With scalar-relativistic r2SCAN, we obtain for a free pair of neutral silicon and tellurium atoms (in the lowest electronic state located) an ε_HOMO(R = 0.6 Å) of -3.48 eV, an ε_HOMO(R = 0.7 Å) of -3.17 eV, an ε_HOMO(R = 0.8 Å) of -3.06 eV, an ε_HOMO(R = 0.9 Å) of -3.16 eV, an ε_HOMO(R = 1 Å) of -3.33 eV and an ε_HOMO(R = 1.1 Å) of -3.56 eV.
Calculations on a free pair of neutral sodium and tin atoms (in the lowest electronic state located) with scalar-relativistic r2SCAN yield an ε_HOMO(R = 1.2 Å) of -4.14 eV, an ε_HOMO(R = 1.3 Å) of -4.11 eV, an ε_HOMO(R = 1.4 Å) of -4.08 eV, an ε_HOMO(R = 1.5 Å) of -4.06 eV, an ε_HOMO(R = 1.6 Å) of -4.06 eV and an ε_HOMO(R = 1.8 Å) of -4.10 eV.